## amorphous Si3N4 with 4.3 F and 4.3 NH per nm², reaction MoF6 → MoF5* + F* (opening one of the surface's Si-N bonds), 1.16 nm² cell
r²SCAN+rVV10 results
remark: its edge-sharing tetrahedra may be unusually reactive; one patch of a glass that a learned potential made; the slab has a lower form
product-state length of the newly formed Mo–N bond: 1.94 Å
product-state length of the newly formed F–Si bond: 1.58 Å